Calculated properties

When aluminum in place of rhodium at an asymmetric 52.2° Σ75 (3 -4 0)/(2 -11 10) grain boundary in RhAl with the CsCl structure (lowest-energy configuration found, 1.5 antisites/nm²) is calculated with PBEsol (remark: not checked against measurements; a lower structure may exist), the mean segregation energy E<sub>seg</sub> per antisite atom referenced to a substitutional site in bulk RhAl (negative = favorable) is -2.62 eV.
When SiGe (space group F-43m) doped with Sn to 1.5×10²¹ cm⁻³ (6.25% substitution of Si) (neutral dopants arranged periodically in an ordered alloy, fixed undoped r2SCAN cell, without spin-orbit interaction) is calculated with LAK on r2SCAN geometries (remark: not checked against measurements), the energy separation of the L valley from the lowest conduction band minimum in the undoped crystal is 0.450 eV and the L-valley energy shift with respect to the CB edge due to doping is 0.039 eV.
When the surface reaction Co(CO)(NO)_ads → Co(CO)_ads + NO_ads on CoSi<sub>2</sub>(111), Si termination is calculated with rev-vdW-DF2 (remark: this method puts whole depositions too far uphill), the surface reaction energy ΔE, each adsorbate in its own cell is -0.10 eV.
When an intermediate minimum on the potential energy surface for the gas-phase ligand exchange ScCl<sub>3</sub> + AlH<sub>3</sub> → ScHCl<sub>2</sub> + AlH<sub>2</sub>Cl (total spin 0, having both the existing and the new bonds) is calculated with PBE0-D3(BJ)//ωB97X-D3(BJ) (remark: not checked against measurements), the H<sub>rel</sub> (298 K, separated reactants as zero) is -151.2 kJ mol⁻¹.
We ran ωB97X-D3(BJ) on the transition state of the gas-phase ligand metathesis of In(CH<sub>3</sub>)<sub>3</sub> with SiH<sub>2</sub>Cl<sub>2</sub> yielding In(CH<sub>3</sub>)<sub>2</sub>Cl and SiH<sub>2</sub>ClCH<sub>3</sub> (reaction path with spin multiplicity 1) and found that its modulus of the imaginary frequency ω‡ is 84 cm-1 and its net charge of the first reactant fragment from Hirshfeld population analysis is 0.24 e.
We ran transition-state theory on rev-vdW-DF2//r2SCAN+rVV10 (no better than guessing on published processes) on the initial uptake of MoCl5 after the inhibitor trimethoxy(propyl)silane (100 Pa; a layer with a one-molecule gap in each cell wherever it stays) on bare TiN(100) versus amorphous SiO<sub>2</sub> with 4.1 OH per nm² (precursor supplied at 10 Pa) (remark: this method missed its lab check on sticking probabilities; first steps on ideal surfaces, not a film's selectivity; one patch of a glass that a learned potential made; the slab has a lower form; this approach missed its lab check on selectivity; uptake on SiO2 may be too low; uptake on TiN(100) may be too high) and found that its orders of magnitude in uptake-rate ratio, TiN(100) over SiO<sub>2</sub>, at 250 °C is 2.0, its orders of magnitude in uptake-rate ratio, TiN(100) over SiO<sub>2</sub>, at 400 °C is 2.5 and its orders of magnitude in uptake-rate ratio, TiN(100) over SiO<sub>2</sub>, at 550 °C is 2.8.
We ran PBE0-D3(BJ)//ωB97X-D3(BJ) on the reaction Cu(CO)<sub>2</sub>(g) + e⁻ → Cu(CO)(g) + CO⁺(g) + 2e⁻ (remark: not checked against measurements) and found that its thermochemical threshold at 0 K is 15.26 eV.
We ran r2SCAN+rVV10 on iPrOH adsorbed on bare Cu2O(111) (molecularly adsorbed at 0.81 per nm²) and found that its adsorption-induced deformation energy of the surface is 0.43 eV, its E<sub>def</sub>(adsorbate) is 0.06 eV, its interaction energy of the deformed adsorbate and surface is -1.90 eV and its E<sub>ads</sub>,nl (nonlocal dispersion part of the adsorption energy) is -0.32 eV.
When the gas-phase dissociative ionization e⁻ + GaCl2(OPh) → GaCl(OPh)⁺ (rearranged) + Cl + 2 e⁻ is calculated with PBE0-D3(BJ)//ωB97X-D3(BJ) (remark: not checked against measurements), the thermochemical threshold at 0 K is 11.45 eV.
When antimony at the silicon position (Sb<sub>Si</sub>) in beta-silicon nitride (total magnetic moment 1 μB for q = -2 and 0 μB for q = -3) is calculated with HSE06 (remark: it has rearranged away from the named sites), the triple acceptor level (2-/3-) above E<sub>v</sub> is 5.15 eV and the triple acceptor level (2-/3-) below E<sub>c</sub> is 0.61 eV.
We ran PBE0-D3(BJ) on gaseous AlMe2Cl(SMe2) and found that its dipole moment μ is 4.45 D, its HOMO level is -7.25 eV, its theoretical energy difference between the LUMO and the HOMO is 6.83 eV, its zero-point energy (ZPE) is 395.3 kJ mol⁻¹, its entropy at 298 K and standard pressure is 465 J/(mol K) and its harmonic vibrational frequency of the most intense IR band is 686 cm-1.
When Hf<sub>0.5</sub>Zr<sub>0.5</sub>O<sub>2</sub> in the monoclinic P21/c phase with cation-site fractions of 6.25% La and 3.12% Si and a compensating O-site vacancy fraction of 1.56% (stress-free, Zr<sub>15</sub>Hf<sub>14</sub>La<sub>2</sub>SiO<sub>63</sub> SQS supercell, one configuration) is calculated with PBEsol (remark: not checked against measurements), the total energy relative to the ferroelectric orthorhombic phase (Pca21) is -32.8 meV per formula unit.